* sinoite (Si2N2O), Si-site Sn, charge -1, spin 1/2, about C1 symmetry, nucleus: N with 2 Si at 1.68 to 1.69 Å and 1 Sn at 2.11 Å, 2.11 Å from the atom with the most spin: HSE06 hybrid DFT (remark: this charge is never the stable one) spin-up minus spin-down p occupation in the atom's PAW sphere 0.006 electrons